Simulation summary

| Compound | Symmetry | System | Method | Remark | Result |
|---|---|---|---|---|---|
| aluminium nitride | - | complex of a Si-on-Al substitution and an Y-on-Al substitution, defect charge -1, C1 point symmetry | RPBE at r2SCAN's lattice | - | interatomic distance d_Si–N from the defect Si, averaged over 3 adjacent N atoms 1.836 Å |
| gaseous InH2(OH) | - | name: dihydrido(hydroxo)indium | binary-encounter-Bethe (BEB) theory on G0W0 levels//ωB97X-D3(BJ) | not checked against measurements | k_ion (Maxwellian electrons, kBT = 2 eV) 1.5e-16 m³/s; k_ion (Maxwellian electrons, kBT = 3 eV) 1.3e-15 m³/s; k_ion (Maxwellian electrons, kBT = 5 eV) 9e-15 m³/s; k_ion (Maxwellian electrons, kBT = 10 eV) 4.7e-14 m³/s |
| Hf(HN(CH3)2)(N(CH3)2)2N adsorbed on Hf/N-terminated HfN(100) | - | - | rev-vdW-DF2 | - | q_Bader(ads) -0.90 e; ΔΦ upon adsorption (1 adsorbate per 1.54 nm²) -0.60 eV; maximum harmonic vibrational wavenumber of the adsorbate 3339 cm^-1 |
| elemental ruthenium | P63/mmc | solute W on the (0001) surface, unreconstructed vicinal (01-19) surface with alternating A and B steps, mean terrace width 10.5 Å, close-packed B step (triangular microfacet), W adatom at a terrace hcp site, one W per 8.1 Å of step length | r2SCAN+rVV10 on rescaled PBEsol geometries | - | atomic magnetic moment of tungsten 0.0 Bohr magnetons |
| hydrogen interstitial (H_i) in a-In-Al-Zn-O with In:Al:Zn = 3:1:2 | - | 154-atom supercell, sample 3, EF at the CBM, referenced to ½H2 | DD-PBE0 | a learned potential made the glass; the activation energy is too high, to judge by measurements on In-Ga-Zn oxides | E_f + Em (lowest formation energy, long-range migration barrier), q = +1 0.70 eV |
| single Co adatom on one layer of pseudomorphic Cu on Pt(111) | - | - | transition-state theory on r2SCAN+rVV10 | not checked against measurements; it's partly embedded in the top layer; the added element's arrangement is assumed; the prefactor is assumed, and may be tenfold off | site-exchange rate per path with a top-layer atom, 25 °C 2.6e+10 s⁻¹; site-exchange rate per path with a top-layer atom, 100 °C 7.3e+10 s⁻¹ |
| bare W(110) | - | surface W atom (bonded to 10 W, and to I of the adsorbate; level with the adsorbate-free surface's top heavy atom; one of 10 alike) beside reacted SiI4 (split into Si (on W) and 4 × I (on W)), coverage 0.88 per nm² | RPBE ΔSCF on r2SCAN+rVV10 geometries | its lab check passed, but had no case like this; other products may be lower | W 4f7/2 core-level binding energy (CLBE, Fermi-level reference, aligned to one measured peak) 31.18 eV; XPS chemical shift of W 4f7/2 from the substrate component -0.21 eV |
| amorphous indium gallium oxide with an atomic In:Ga ratio of 1:2 | - | O atom (bonded to 3 Ga; 3.18 Å from the defect) at interstitial H (charge +1; as a hydroxyl; nearest metals Ga at 2.2 Å, Ga at 2.4 Å, Ga at 2.5 Å, In at 2.9 Å and Ga at 3.3 Å) | r2SCAN | such values missed their lab check; a learned potential made the glass | NQCC C_Q for ¹⁷O 4.94 MHz; asymmetry parameter η of the electric field gradient tensor 0.46 |